| Formula | System | Method | Remark | Ru 3d5/2 core-level binding energy (CLBE, Fermi-level reference, aligned to one measured peak) [eV] | Ru 3d5/2 core-level shift with respect to the substrate line [eV] |
|---|---|---|---|---|---|
| bare Ru(0001) | surface Ru atom (bonded to 9 Ru, and to O and C of the adsorbate; level with the adsorbate-free surface's top heavy atom; one of 3 alike) beside intact adsorbed W(CO)6, coverage 0.99 per nm² | RPBE ΔSCF on r2SCAN+rVV10 geometries | its lab check passed, but had no case like this; at best metastable, as a reacted form is lower | 279.88 | -0.12 |